NiFe, (001) film, about 9 Å thick ({110} on the underlying cubic axes), with Cu for the outermost Fe / DFT-PBE / average nearest-neighbour interatomic distance 2.451 Å / thickness excluding van der Waals radii 7.513 Å / nearest-neighbour separation between a substitutional atom and the host film 2.492 Å
high-temperature clinoenstatite (MgSiO$_{3}$), (001) surface plane, 9.8-Å-thick slab / DFT-PBEsol / calculated minimum direct band gap 3.193 eV [expt.: bulk MgSiO3 (enstatite, Pbca): band gap 8.8 eV (300 K, normal-incidence specular reflectance)]
ZrPtSi2 in Pmn21 / MACE-MPA-0 (machine-learned potential) / E$_{form}$ -0.69 eV atom⁻¹
AlAuSe$_{2}$ in Pmn2$_{1}$, nanosheet, 2 layers thick / PBE+D3(BJ) / calculated energy band gap 0.55 eV
Hf3ZrO8 in I-42m / DFT-PBEsol / mean atomic volume 10.9 A^3/atom
B$_{2}$O$_{3}$ in R$\bar{3}$c, nanosheet, 1-layer slab / r2SCAN+rVV10 / average nearest-neighbour interatomic distance 1.366 Å / thickness excluding van der Waals radii 0.000 Å / lattice parameter along the a axis 4.372 Å
Al$_{4}$Ga$_{2}$InScO$_{12}$ in Pm / vdW-DF-cx (remark: doubtful: it includes the strain energy of another functional's geometry) / energy of mixing ΔE$_{mix}$ (reference states: ScGaAl$_{2}$O$_{6}$ and InGaAl$_{2}$O$_{6}$, both in space group Pm) -4.063 meV/atom
InN, film, in (10$\bar{1}$0) orientation,, ~12 Å thick, outermost In replaced by Al / DFT-PBEsol / ionisation energy 5.25 eV
2H-WTe2 in P63/mmc / rev-vdW-DF2 / mean atomic volume 25.5 A^3/atom
Li2TaNbO6 in R3 / DFT-PBEsol (remark: doubtful: it includes the strain energy of another functional's geometry) / E$_{form}$ -2.70 eV atom⁻¹
zincblende CdTe in F$\bar{4}$3m, substitutional bismuth impurity at the tellurium site, substituted fraction x = 1/16 / DFT-PBEsol (remark: doubtful) / net spin magnetization integrated over the cell 0.164 Bohr magnetons / max. atomic spin moment m$_{s}$ 0.026 Bohr magnetons
InAlPAs in P3m1, neutral In-on-P antisite (next to 4 In), 36-atom cell / DFT (LDA) (remark: doubtful: the moment doesn't fit the electron count, so bands are partly filled on this k-mesh) / net spin magnetization integrated over the cell 0.667 Bohr magnetons / max. atomic spin moment m$_{s}$ 0.167 Bohr magnetons
Pd$_{2}$CaAs$_{2}$ in I4/mmm / DFT-PBEsol / calculated energy band gap 0.00 eV [expt.: band gap 0 eV (ThCr2Si2 type, collapsed tetragonal, a metal, no gap)]
Ga$_{6}$NP$_{2}$As$_{3}$ in Cm / DFT-r2SCAN / mean atomic volume 19.7 A^3/atom
3R-NbS2 in R3m / PBE+D3(BJ) / DOS near E$_{F}$ (about ±0.2 eV) 0.858 states/eV per atom / average Fermi velocity 2.489 10⁵ m/s
In$_{6}$SbAs$_{2}$P$_{3}$ in P31m / WC / calculated ε(lowest unoccupied) − ε(highest occupied) 0.000 eV
spinel CdGa2O4 in Fd-3m, neutral Ga vacancy, 28-atom cell / DFT-r2SCAN / average outward displacement of the defect's nearest neighbors 0.234 Å / largest displacement magnitude among host-lattice atoms 0.281 Å
Mo$_{2}$SeTe$_{3}$ in Pm / rev-vdW-DF2 / E$_{form}$ -0.31 eV atom⁻¹
palladosilicide (Pd$_{2}$Si), (10$\bar{1}$0) surface plane, 22.4-Å-thick slab / SevenNet-0 (machine-learned potential) / surface energy per unit area 1.05 J m⁻²
Ag$_{6}$LiNaI$_{8}$ in F$\bar{4}$3m / PET-OMAD-S (machine-learned potential) / E$_{form}$ -0.55 eV atom⁻¹
LiC$_{6}$ (10$\bar{1}$0) in P6/mmm, 11.2-Å-thick slab / optB88-vdW (remark: doubtful: it includes the strain energy of another functional's geometry) / surface energy per unit area 3.92 J m⁻²
Pd (111) in Fm$\bar{3}$m, 15.9-Å-thick slab / DFT-r2SCAN / calculated energy band gap 0.00 eV [expt.: bulk Pd (Fm-3m): band gap 0 eV (a metal, no gap)]
TiP (11$\bar{2}$0) in P6$_{3}$/mmc, 6.9-Å-thick slab / PET-MAD-S 1.6 (machine-learned potential) / surface energy per unit area 1.73 J m⁻²
MoW$_{2}$Si$_{6}$ in C222 / DFT-PBE (remark: without LO-TO splitting) / highest Γ-point phonon frequency 411 cm⁻¹
PtCs$_{2}$C$_{2}$ (11$\bar{2}$0) in P$\bar{3}$m1, 5.6-Å-thick slab / HSE06@PBE / ionisation energy 1.90 eV
tetragonal zircon VBiO$_{4}$ (110) in I4$_{1}$/amd, 5.2-Å-thick slab / DFT-HSE06 / ionisation energy 8.82 eV
A15 Nb3Al in Pm-3n / PET-OMAD-S (machine-learned potential) / mean atomic volume 17.0 A^3/atom
MgLiN, film, in (101) orientation,, approximately 12 Å thick / SCAN / calculated energy band gap 1.56 eV
Ba$_{2}$TeS$_{5}$ in Cmm2 / DFT-PBE (remark: doubtful: the cell and its end members may not have kept one structure) / energy of mixing ΔE$_{mix}$ (reference states: BaTe$_{3}$ and BaS$_{3}$, both in space group P$\bar{4}$21m) -2.555 meV/atom
Bi$_{4}$KO$_{6}$I in P6/mmm / DFT-PBE / mean atomic volume 27.4 A^3/atom
Hf$_{2}$BiLiO$_{6}$ in R3 / DFT-PBEsol / hole effective mass (harmonic mean over directions) 2.241 m₀
CdZn3O4 in P3m1, (11-20) surface, 8.4 Å film / r2SCAN+D3(BJ) / ionisation energy 6.05 eV